HSE06 ΔSCF run on monoclinic HfO₂(001) film on an amorphous SiO₂ substrate, Si atom (bonded to 4 O at 1.61 to 1.68 Å; 3.3 Å from the defect's centre; 0.6 Å into the amorphous SiO2 from the interface) at an O vacancy with added 2 H (charge +4; 0.9 Å into the amorphous SiO2 from the interface) in a stack (remark: atoms' shifts narrowly missed their lab check; one small model of the interface; includes a wider rearrangement of the stack; atoms move off their sites; the passivant doesn't stay bonded at the defect; the defect has rebonded away from its first site; the frozen core made Si's shifts 12% too large in test molecules) finished: ΔE_B(Si 2p) relative to the same atom in the defect-free system = 0.51 eV
r2SCAN ΔSCF on HSE06 geometries run on Si(110)–SiO₂ interface model 2, Si atom (bonded to 3 O at 1.61 to 1.62 Å and 1 Si at 2.29 Å; 0.5 Å into the Si from the interface) in a stack (remark: atoms' shifts narrowly missed their lab check; one small model of the interface; the frozen core made Si's shifts 12% too large in test molecules) finished: Si 2p binding energy shift relative to the average inside the Si layer = 2.17 eV
HSE06 ΔSCF on r2SCAN geometries run on diamond cubic Si (space group Fd3̄m, cubic), oxygen interstitial next to a fluorine interstitial (Oᵢ–Fᵢ), charge +1, atom: Si with 1 O at 1.61 Å, 1 F at 1.72 Å and 2 Si at 2.30 Å, 1.6 Å from the defect (remark: such values missed their lab check; one k-point can split like atoms by about 0.3 eV; the frozen core may make Si's shifts 10 to 20% too large) finished: Si 2p core-electron binding energy shift (ΔCEBE) relative to the pristine lattice = 2.31 eV
r2SCAN ΔSCF run on α-quartz SiO₂ (space group P3₂21, trigonal), oxygen self-interstitial next to tin replacing silicon (Oᵢ–Sn_Si), charge -2, atom: Si with 5 O at 1.68 to 1.81 Å, 1.8 Å from the defect (remark: such values missed their lab check; the frozen core may make Si's shifts 10 to 20% too large) finished: Si 2p core-electron binding energy shift (ΔCEBE) relative to the pristine lattice = -2.82 eV, Si 2p initial-state CLS vs. defect-free bulk = -2.46 eV, core-hole screening component of the silicon 2p XPS chemical shift vs. the defect-free crystal = -0.36 eV